- trigonal GaAlP$_2$ in P3m1, no. 156, under biaxial strain of -2% in the (0001) plane: GGA-PBEsol Voigt–Reuss–Hill shear modulus 48.31 GPa, Hill-averaged Young's modulus 124.2 GPa, C11 170.3 GPa, C12 68.62 GPa, C13 49.02 GPa
- ZrNb2B6 in R-3m: GGA-PBEsol mean atomic volume 9.4 Å³/atom
- cubic Sr$_3$MgO$_4$ in Pm-3m, no. 221: GGA-PBEsol theoretical bandgap energy 2.04 eV
- tetragonal Zn$_2$SSe in P-4m2, no. 115, under biaxial strain of -3% in the (001) plane: GGA-PBEsol polycrystalline transverse sound velocity 2.474 km/s, elastic Debye temperature θ$_D$ 303.6 K